First-principles data

gas-phase dissociative electron attachment e⁻ + Hguan → guan⁻ + H, parent molecule: N,N'-diisopropyl-N'',N''-dimethylguanidine, guan: the neutral radical of the N,N'-diisopropyl-2-dimethylamidoguanidinato ligand / PBE0-D3(BJ)//ωB97X-D3(BJ) (remark: not checked against measurements) / thermodynamic threshold (T = 0 K): 2.11 eV
gas-phase dissociative electron attachment e⁻ + GaH2(NHMe) → GaH2⁻ + NHMe / CCSD(T)//ωB97X-D3(BJ) (remark: not checked against measurements) / thermodynamic threshold (T = 0 K): 2.59 eV
gas-phase dissociative ionization e⁻ + SiCl(OMe) → Si(OMe) + Cl⁺ + 2 e⁻ / r2SCAN-D4//ωB97X-D3(BJ) (remark: not checked against measurements) / thermodynamic threshold (T = 0 K): 17.66 eV
the gas-phase dissociative electron attachment e⁻ + FeCpCl(CO)2 → FeCl(CO)2⁻ + Cp / ωB97M-V//ωB97X-D3(BJ) (remark: not checked against measurements; the double hybrid and the other functionals disagree; spin-contaminated) / thermodynamic threshold (T = 0 K): 0.81 eV